Simulation summary

Task: estimate the PBEsol (partly with r2SCAN force constants) + T-matrix and Boltzmann transport result for an Auᵢ center in 3C-SiC (defect charge +1, carrier-phonon scattering not included) (remark: the same calculation in r2SCAN missed its lab check on dopants that give free carriers; the defect's scattering is probably a little low; rough, as it's largely extrapolated to long waves; from a small supercell, whose images affect the defect strongly).
Answer: lattice thermal conductivity at 300 K (1e21 defects/cm³) 28.7 W/(m K)

Task: estimate the HSE06 (partly with r2SCAN force constants) + T-matrix and Boltzmann transport result for a Liᵢ center in rhombohedral ZnInGaO₄ [R3m] (ordered structure, charge state +1, phonon-carrier scattering neglected, directionally averaged) (remark: the same calculation in r2SCAN missed its lab check on dopants that give free carriers; the defect's scattering is probably a little low; the real, disordered material conducts heat much less well).
Answer: lattice thermal conductivity at 300 K (1e17 defects/cm³) 25.4 W/(m K), lattice thermal conductivity at 300 K (1e18 defects/cm³) 25.4 W/(m K), lattice thermal conductivity at 300 K (1e19 defects/cm³) 25.0 W/(m K), lattice thermal conductivity at 300 K (1e20 defects/cm³) 22.3 W/(m K) and lattice thermal conductivity at 300 K (1e21 defects/cm³) 15.0 W/(m K)

Task: estimate the PBEsol (partly with r2SCAN force constants) + T-matrix and Boltzmann transport result for a Si_Ga center in cubic GaAs (q = +1, n_def = 1 × 10²⁰ cm⁻³, no scattering by free carriers) (remark: the same calculation in r2SCAN missed its lab check on dopants that give free carriers; the defect's scattering is probably a little low).
Answer: lattice thermal conductivity at 300 K (with only the defect's force-constant change) 32.9 W/(m K)

Task: estimate the r2SCAN + T-matrix and Boltzmann transport result for a Pb_Ga center in wurtzite GaN [P6₃mc] (q = +1, n_def = 1 × 10²⁰ cm⁻³, no scattering by free carriers) (remark: this method missed its lab check on dopants that give free carriers; the defect's scattering is probably a little low).
Answer: lattice thermal conductivity at 300 K (perpendicular to c) 98.1 W/(m K) and lattice thermal conductivity at 300 K (along c) 97.7 W/(m K)

Q: What does PBEsol (partly with r2SCAN force constants) + T-matrix and Boltzmann transport give for a Hᵢ center in α-Al₂O₃ [R3̄c] (q = +1, n_def = 1 × 10²⁰ cm⁻³, no scattering by free carriers) (remark: the same calculation in r2SCAN missed its lab check on dopants that give free carriers; the defect's scattering is probably a little low)?
A: The lattice thermal conductivity at 300 K (perpendicular to c) is 33.5 W/(m K) and the lattice thermal conductivity at 300 K (along c) is 34.0 W/(m K).

Task: estimate the r2SCAN + T-matrix and Boltzmann transport result for an As_Sb center in cubic AlSb (with 1 × 10²⁰ cm⁻³ of charge-neutral defects) (remark: this method missed its lab check).
Answer: lattice thermal conductivity at 300 K (free paths limited by boundaries to 20 nm) 5.24 W/(m K), lattice thermal conductivity at 300 K (free paths limited by boundaries to 100 nm) 12.2 W/(m K) and lattice thermal conductivity at 300 K (free paths limited by boundaries to 1000 nm) 24.8 W/(m K)

Task: estimate the HSE06 (partly with r2SCAN force constants) + T-matrix and Boltzmann transport result for a Sn_C center in cubic diamond (C) (uncharged) (remark: the same calculation in r2SCAN missed its lab check; rough, as it's largely extrapolated to long waves; from a small supercell, whose images affect the defect strongly).
Answer: lattice thermal conductivity at 300 K (1e21 defects/cm³) 124 W/(m K)

Q: What does PBEsol (partly with r2SCAN force constants) + T-matrix and Boltzmann transport give for a Sb_In center in ZB InP (q = +1, 1 unpaired spin, defect density 1e20 cm⁻³, without phonon-carrier scattering) (remark: the same calculation in r2SCAN missed its lab check on dopants that give free carriers; the defect's scattering is probably a little low; leaves out scattering by the defect's spin or reorientation; from a small supercell, whose images affect the defect strongly)?
A: The lattice thermal conductivity at 300 K (with only the defect's force-constant change) is 20.2 W/(m K).